First-principles data

r2SCAN predicts that BeCdO2 in No. 122 has a V/N of 10 Å³/atom. r2SCAN predicts that Ta2Co in No. 140 (biaxial ε∥ = -3%, (001) plane) (remark: without LO-TO splitting) has a maximum zone-center phonon frequency (no LO-TO splitting) of 316 1/cm. r²SCAN+D3(BJ) predicts that silicon disulfide (SiS2) in No. 137 (in the GeS2 lattice) has an avg. NN distance rNN of 2.173 Å and a mean bond length between the Si site and its 4 nearest neighbours of 2.173 Å. HISS gives CuAgHgI4 in No. 82 a longitudinal wave speed cL in a polycrystal of 1.965 km s⁻¹, a vt (polycrystal) of 1.101 km s⁻¹ and a θD from the mean sound velocity of 110.2 K. rMS-RPBEl predicts that RuPt3Ni2 in No. 156 has an E_form of 0.0 eV per atom. HSE06 gives Fe3PbSb2 in No. 187 a lowest ω_opt(Γ) (< 0 if imaginary) of 51.69 1/cm. PET-OMat-S (machine-learned potential) predicts that Li2ZnThTe4 in No. 10 has a V/N of 28 Å³/atom. r2SCAN gives ZrTiSn2C4 in No. 156 a harmonic mean of the directional hole effective masses of 0.486 mₑ.